Simulation summary

- C8H12CuN6O4 (P-1): r2SCAN+rVV10 mean electron mass 27.00 electron masses
- Na2KAsO4 (Pmn2_1): DFT-r2SCAN mean electron mass 0.48 electron masses
- MnHgNa2Br6 (R3): r2SCAN+U+rVV10 mean electron mass 0.51 electron masses
- TiK2TeS2 (Cmcm): r2SCAN+rVV10 mean electron mass 0.93 electron masses
- FeTaO4 (Cmm2): r2SCAN+U mean electron mass 3.00 electron masses
- C4H13NO6P2Zn (P-1): r2SCAN+rVV10 mean electron mass 1.10 electron masses
- C6H15BrN2O4 (P2_1): r2SCAN+rVV10 mean electron mass 13.00 electron masses
- TcMnO4F (C2/m): r2SCAN+U mean electron mass 13.00 electron masses